Computed values

When a freestanding 0.79 nm (0001) film of Co (cobalt) (P6_3/mmc) (4 atomic planes, ordered array of 9.6 N adatoms per nm² on the upper surface, at 300 K, current flow in the [1-100] direction) is calculated with RPBE on rescaled PBEsol geometries (remark: not checked against measurements; a lower magnetic state may have been missed), the conductance per unit width in the ballistic limit is 10.4 G₀/nm, the ballistic conductance per unit area is 0.988 ×10¹⁵ S/m², the area-normalized ballistic conductance relative to bulk is 0.954, the electrical conductivity normalized to the bulk value for the same constant relaxation time is 0.609, the ratio of majority-spin to total ballistic conductance is 42 % and the ballistic conductance normalised by that of the bare film for the same transport direction is 0.917. We ran r2SCAN on a freestanding 1.86 nm (110) film of CoSi (cobalt monosilicide) (P2_13) (36 layers of atoms, both sides ending in Si and cut 0.58 Å out from the next Co/Si plane, temperature 300 K, conduction along [1-10]) (remark: not checked against measurements; magnetic here, unlike the bulk, perhaps spuriously; functionals differ widely on its moments) and found that its conductance per unit width in the ballistic limit is 3.14 G₀/nm, its ballistic conductance per unit area is 0.131 ×10¹⁵ S/m², its area-normalized ballistic conductance relative to bulk is 1.98, its electrical conductivity normalized to the bulk value for the same constant relaxation time is 2.33 and its ratio of majority-spin to total ballistic conductance is 57 %. We ran PBEsol on rescaled r²SCAN geometries on a freestanding 1.12 nm (0001) film of Re (rhenium) (P6_3/mmc) (5-atomic-layer film with current flowing along [11-20] at 300 K) (remark: not checked against measurements) and found that its conductance per unit width in the ballistic limit is 18.8 G₀/nm, its ballistic conductance per unit area is 1.31 ×10¹⁵ S/m², its area-normalized ballistic conductance relative to bulk is 1.13 and its electrical conductivity normalized to the bulk value for the same constant relaxation time is 1.29. We ran r2SCAN on a freestanding 1.75 nm (001) film of Ni2Si (dinickel silicide) (Pnma) (atomic layers: 30, termination: Ni on Si (both faces), unrelaxed first interlayer spacing: 0.64 Å, temperature: 300 K, current direction: [100]) (remark: not checked against measurements) and found that its conductance per unit width in the ballistic limit is 10.5 G₀/nm, its ballistic conductance per unit area is 0.464 ×10¹⁵ S/m², its area-normalized ballistic conductance relative to bulk is 0.682 and its electrical conductivity normalized to the bulk value for the same constant relaxation time is 0.518. When a freestanding 0.64 nm (100) film of W2N (ditungsten nitride) (I4_1/amd) (3-atomic-layer film with current flowing along [010] at 300 K) is calculated with PBEsol on rescaled r²SCAN geometries (remark: not checked against measurements), the conductance per unit width in the ballistic limit is 5.79 G₀/nm, the ballistic conductance per unit area is 0.699 ×10¹⁵ S/m², the area-normalized ballistic conductance relative to bulk is 0.763 and the electrical conductivity normalized to the bulk value for the same constant relaxation time is 0.655. We ran PBEsol + non-self-consistent spin-orbit coupling on rescaled r²SCAN geometries on a freestanding 1.17 nm (001) film of TaAs (tantalum arsenide) (I4_1md) (8 atomic planes, different top and bottom terminations (top: Ta), ordered array of 8.4 N adatoms per nm² on the upper surface, at 300 K, current flow in the better-conducting in-plane ⟨100⟩ direction) (remark: not checked against measurements) and found that its width-normalized ballistic conductance at ΔE_F = -0.2 eV is 7.14 G₀/nm, its width-normalized ballistic conductance at ΔE_F = -0.1 eV is 6.74 G₀/nm, its width-normalized ballistic conductance at ΔE_F = +0.1 eV is 4.10 G₀/nm and its width-normalized ballistic conductance at ΔE_F = +0.2 eV is 3.63 G₀/nm. We ran RPBE on rescaled r²SCAN geometries on a freestanding 1.18 nm (100) film of ScAl (Pm-3m) (7-atomic-layer slab, Al termination on both surfaces, 300 K, current ∥ [010]) (remark: not checked against measurements) and found that its conductance per unit width in the ballistic limit is 5.55 G₀/nm, its ballistic conductance per unit area is 0.360 ×10¹⁵ S/m², its area-normalized ballistic conductance relative to bulk is 0.949 and its electrical conductivity normalized to the bulk value for the same constant relaxation time is 1.09. When a freestanding 2.25 nm (100) film of HfN (hafnium mononitride) (Fm-3m) (10-atomic-layer film with current flowing along [001] at 300 K) is calculated with PBEsol on rescaled r²SCAN geometries (remark: not checked against measurements), the conductance per unit width in the ballistic limit is 27.7 G₀/nm, the ballistic conductance per unit area is 0.958 ×10¹⁵ S/m², the area-normalized ballistic conductance relative to bulk is 0.889 and the electrical conductivity normalized to the bulk value for the same constant relaxation time is 0.795. We ran RPBE on rescaled r²SCAN geometries on a freestanding 1.11 nm (10-11) film of Ti (titanium) (P6_3/mmc) (10-atomic-layer slab, Ti termination on both sides, each cut 0.37 Å above the adjacent layer, 300 K, current ∥ [1-210]) (remark: not checked against measurements; functionals differ widely on its moments) and found that its width-normalized ballistic conductance at ΔE_F = -0.2 eV is 8.44 G₀/nm, its width-normalized ballistic conductance at ΔE_F = -0.1 eV is 8.56 G₀/nm, its width-normalized ballistic conductance at ΔE_F = +0.1 eV is 7.36 G₀/nm and its width-normalized ballistic conductance at ΔE_F = +0.2 eV is 7.34 G₀/nm. When a freestanding 0.8 nm (100) film of CuAl2 (copper dialuminide) (I4/mcm) (8-layer slab, Al-terminated on both sides, outermost Al–Al interlayer spacing 1.09 Å before relaxation, ordered N adlayer on the top surface at 3.5 atoms/nm², transport along [001] at 300 K) is calculated with r2SCAN (remark: not checked against measurements; partly reconstructed from the ideal cut), the conductance per unit width in the ballistic limit is 5.41 G₀/nm, the ballistic conductance per unit area is 0.524 ×10¹⁵ S/m², the area-normalized ballistic conductance relative to bulk is 0.470, the electrical conductivity normalized to the bulk value for the same constant relaxation time is 0.229 and the ballistic conductance normalised by that of the bare film for the same transport direction is 0.661. We ran r2SCAN on a free-standing 1.13 nm thick (10-11) film of TaSi2 (P6222) (29 atomic layers, both faces Si-terminated and cut 0.67 Å above the next Si layer, 300 K, current along [1-210]) (remark: not checked against measurements) and found that its conductance per unit width in the ballistic limit is 3.75 G₀/nm, its ballistic conductance per unit area is 0.258 ×10¹⁵ S/m², its area-normalized ballistic conductance relative to bulk is 0.691 and its electrical conductivity normalized to the bulk value for the same constant relaxation time is 0.345. We ran PBEsol + non-self-consistent spin-orbit coupling on rescaled r²SCAN geometries on a freestanding 2.8 nm (001) film of Al3Zr (zirconium trialuminide) (I4/mmm) (D0₂₃ structure, 19 atomic layers, Al-terminated on both faces with the cut 2.14 Å above the next Al/Zr layer, 300 K, current along [110]) (remark: not checked against measurements) and found that its width-normalized ballistic conductance at ΔE_F = -0.2 eV is 14.7 G₀/nm, its width-normalized ballistic conductance at ΔE_F = -0.1 eV is 15.5 G₀/nm, its width-normalized ballistic conductance at ΔE_F = +0.1 eV is 17.2 G₀/nm and its width-normalized ballistic conductance at ΔE_F = +0.2 eV is 18.3 G₀/nm.